{"formula": "MgZn2O3", "sg": "P3m1", "case": "+3% biaxial strain in the (0001) plane", "xc": "vdW-DF-C09", "average electron effective mass [m_0]": 0.20}
{"formula": "1T-tantalum(IV) selenide", "case": "(0001) in-plane biaxial strain of -3%", "xc": "r²SCAN+rVV10", "density of states within about 0.2 eV of the Fermi energy [states/eV per atom]": 0.450, "Fermi velocity averaged over the Fermi surface [10⁵ m/s]": 6.029, "E_strained − E_unstrained [meV atom⁻¹]": 22.65, "average in-plane stress (tensile positive) [GPa]": -5.437}
{"formula": "BiSbTe3", "sg": "R3m", "case": "-2.25% biaxial strain in the (0001) plane, other dimensions held", "xc": "CHGNet 0.3.0+D3(BJ) (machine-learned potential)", "lowest zone-center optical phonon frequency (negative if imaginary) [cm-1]": 23.59}
{"formula": "GaAlN2", "sg": "P3m1", "case": "-2.4% biaxial strain in the (10-10) plane", "xc": "HSE06@PBE", "calculated minimum direct band gap [eV]": 4.066}
{"formula": "Hf2CrN3", "sg": "No. 139", "xc": "DFT-PBE", "ρ [g/cm³]": 11.32, "average distance from each atom to its closest neighbor [angstrom]": 2.133, "lattice parameter a [angstrom]": 3.158, "cell length c [angstrom]": 13.27, "avg. NN distance at the Cr site (6 neighbors) [angstrom]": 2.218}
{"formula": "AgCuAu2Sn2", "sg": "No. 71", "case": "(010) in-plane biaxial strain of -1%", "xc": "DFT-PBE", "distance from tin to the furthest atom in its first coordination sphere [angstrom]": 3.113, "lattice strain Δd/d0 of the (010) planes [%]": 1.289}
{"formula": "ordered Hf0.5Zr0.5", "sg": "No. 187", "case": "3 GPa", "xc": "DFT-PBE", "cell volume per atom [A^3/atom]": 22}
{"formula": "NiCu9", "sg": "No. 187", "case": "+1% strain applied along the [11-20] axis", "xc": "DFT-PBEsol", "remark": "doubtful", "E_strained − E_unstrained [meV atom⁻¹]": 0.695}